| compound | case | functional | remark | overall reaction energy per atom removed [eV] |
|---|---|---|---|---|
| fluorinated (-111)-oriented slab of monoclinic HfO2 with 18.3 × 10¹⁴ fluorine atoms per cm² | reaction Hf* + 4 F* + 3 CF3COOH(g) → Hf vacancy + HfF(CF3COO)3(g) + 3 HF(g) at a top Hf atom (originally bonded to 6 F; already out on the surface, 6.3 Å from its lattice site), in a rebuilt form of the surface, 1.31 nm² cell | RPBE//r2SCAN+rVV10 | r2SCAN+rVV10 missed its lab check on which materials etch; the surface has many rebuilt forms, and lower ones may exist; the surface is metastable, as it has a lower form | 2.14 |
| (-111) surface of β-ZrF4 | reaction Zr* + 4 F* + 4 CH3OH(g) → Zr vacancy + Zr(OCH3)4(g) + 4 HF(g) at a top Zr atom (originally bonded to 6 F), 1.80 nm² cell | HSE06-D3(BJ)//r2SCAN+rVV10 | r2SCAN+rVV10 missed its lab check on which materials etch | 4.15 |